Computed values

pristine (0001) facet of α-phase Al2O3, Co atom (in C11H10Co2O5; bonded to 5 C and Co, and to Al of the surface) of the adsorbed product of the step CCTBA → CO* + C11H10Co2O5* (CCTBA dissociates at its Co-C bond), surface coverage 0.73 nm⁻²
functional: r2SCAN on r2SCAN+rVV10 geometries
remark: the product may have lower forms
ground-state Bader charge of Co: 0.30 e
QTAIM charge of Co in the presence of the core hole, including the hole's charge: 0.22 e
screening electrons gained by the adsorbate with the core hole (Bader count, which overstates charge transfer): 0.18